## La₅AuIn₂ (Pbam)
r²SCAN results
number of electrons in occupied 5d states per La atom: 2.2
mean energy of the filled lanthanum 5d states measured from the Fermi level: -1.45 eV
number of electrons in occupied 4f states per La atom: 0.1
mean energy of the filled lanthanum 4f states measured from the Fermi level: -1.04 eV
number of electrons in occupied 5d states per Au atom: 9.5
mean energy of the filled gold 5d states measured from the Fermi level: -5.03 eV

## Mg4Ir3Zn (I4/mmm)
r²SCAN results
reflectance at a wavelength of 450 nm: 54 %
reflectance at a wavelength of 550 nm: 65 %
reflectance at a wavelength of 633 nm: 68 %
reflectance at a wavelength of 650 nm: 69 %

## NaLaIn₂Br₆ (R3)
r²SCAN+rVV10 results
me* (∥ ab): 43 mₑ
electron effective mass along the c axis: 21 mₑ

## KCuTiS₃ (P2₁/m)
r²SCAN shifted to the HSE06 gap results
calculated offset of the absorption onset above the band gap: 0.20 eV
threshold energy for direct absorption of 10 per micrometer: 2.00 eV
α_dir(589 nm): 16 per μm
photovoltaic efficiency limit of a 0.5 μm film from direct optical transitions: 24.1 %